DFT results

[DFT (r2SCAN)] Sc3GaO6 (R-3), no spin: crystal density = 4.39 g/cc, cohesive energy per atom = 6.60 eV/atom
[DFT (r2SCAN)] BaSrCoN2 (C2/m, #12): crystal density = 5.43 g/cc, energy above the convex hull of competing phases = 90 meV per atom, cohesive energy per atom = 4.18 eV/atom